Simulation summary

1. FeIrNi₁₄ in Amm2, #38: r2SCAN plasma frequency 4.48 eV, rms Fermi velocity 2.90 ×10⁵ m/s, resistivity times mean free path 9.58 ×10⁻¹⁶ Ω m², lowest plasma frequency 4.07 eV, highest plasma frequency 4.71 eV, resistivity times mean free path along best axis 8.33 ×10⁻¹⁶ Ω m²
2. FeRu₃Ta₄ in I4/mmm, #139: r2SCAN plasma frequency 4.18 eV, rms Fermi velocity 3.93 ×10⁵ m/s, resistivity times mean free path 12.6 ×10⁻¹⁶ Ω m², lowest plasma frequency 3.56 eV, highest plasma frequency 4.46 eV, resistivity times mean free path along best axis 11.0 ×10⁻¹⁶ Ω m²
3. Ta6VOs in I4/mmm: r2SCAN plasma frequency 5.55 eV, rms Fermi velocity 5.14 ×10⁵ m/s, resistivity times mean free path 8.76 ×10⁻¹⁶ Ω m², lowest plasma frequency 4.22 eV, highest plasma frequency 6.11 eV, resistivity times mean free path along best axis 7.21 ×10⁻¹⁶ Ω m²
4. CaLaRhPd in Amm2: r2SCAN plasma frequency 1.91 eV, rms Fermi velocity 4.55 ×10⁵ m/s, resistivity times mean free path 65.2 ×10⁻¹⁶ Ω m², lowest plasma frequency 1.46 eV, highest plasma frequency 2.53 eV, resistivity times mean free path along best axis 39.2 ×10⁻¹⁶ Ω m²
5. AlCo₄S₈ in F4̄3m, #216: r2SCAN plasma frequency 1.07 eV, rms Fermi velocity 1.04 ×10⁵ m/s, resistivity times mean free path 49.5 ×10⁻¹⁶ Ω m², spin polarisation of current -95 %
6. Nb2VTe4 in C2/m: r2SCAN plasma frequency 1.43 eV, rms Fermi velocity 2.12 ×10⁵ m/s, resistivity times mean free path 56.1 ×10⁻¹⁶ Ω m², lowest plasma frequency 0.91 eV, highest plasma frequency 1.93 eV, resistivity times mean free path along best axis 34.9 ×10⁻¹⁶ Ω m²
7. Ca₂Ge₄Ir₃Mg in P4̄m2, #115: r2SCAN plasma frequency 4.21 eV, rms Fermi velocity 4.88 ×10⁵ m/s, resistivity times mean free path 14.5 ×10⁻¹⁶ Ω m², lowest plasma frequency 2.72 eV, highest plasma frequency 4.79 eV, resistivity times mean free path along best axis 11.3 ×10⁻¹⁶ Ω m²
8. Ca2Ge3 in Cmcm: r2SCAN plasma frequency 3.48 eV, rms Fermi velocity 5.74 ×10⁵ m/s, resistivity times mean free path 25.4 ×10⁻¹⁶ Ω m², lowest plasma frequency 2.55 eV, highest plasma frequency 4.14 eV, resistivity times mean free path along best axis 18.8 ×10⁻¹⁶ Ω m²